one additional F atom incorporated in an amorphous TiN matrix, averaged over cells | DFT (r2SCAN) (remark: not checked against measurements; the glass itself settled at a site, which makes this unsure; a most stable site has a host atom moved to another place, and a lower one may have been missed; a cell of the glass isn't fully settled; the settled glass's own saddles weren't calculated, which makes the barrier unsure; a learned potential made the glass) | zero-point shift in the diffusion activation energy 0.01 eV